First-principles data

a-InGaZnO4 cooled at a rate of 3 × 10¹² K/s, In atom (neighbours O at 2.09, 2.13, 2.15, 2.24, 2.25 and 2.26 Å; nearest metal Ga at 2.89 Å; 2.22 Å from the defect) at an O vacancy (charge +2; the missing O was bonded to 3 In; nearest metals In at 2.2 Å, In at 2.3 Å, In at 2.4 Å, Zn at 2.8 Å and Ga at 3.4 Å)
functional: HSE06 ΔSCF on r2SCAN geometries
remark: not checked against measurements; a learned potential made the glass; includes a lasting rearrangement of the glass; without the cell's charged background, about 0.2 eV higher per unit of positive charge
In 3d BE shift vs. mean In BE of the defect-free film: 0.01 eV